{"compound": "hydroxyl-terminated bixbyite Y₂O₃(111) with 3.1 bridging OH groups per square nanometer", "system": "surface Y atom (bonded to 5 O, and to O of the adsorbate; 1.5 Å below the adsorbate-free surface's top heavy atom; one of 2 alike) beside reacted acetic acid (split into C2H3O2 (on Y) and H (on O)), adsorption density 0.52 nm⁻²", "method": "r2SCAN ΔSCF on r2SCAN+rVV10 geometries", "remark": "its lab check passed, but had no case like this; other products may be lower; less sure for a transition metal in a compound", "Y 3d5/2 binding energy shift relative to the substrate peak [eV]": 0.57, "initial-state component of the Y 3d5/2 binding energy shift with respect to the substrate line [eV]": 0.53, "final-state relaxation term in BE(Y 3d5/2) − BE(substrate Y 3d5/2) [eV]": 0.04}